CoAl12 (Im-3), (001) surface, 7.4 Å film | DFT-HSE06 | theoretical energy band gap 0.00 eV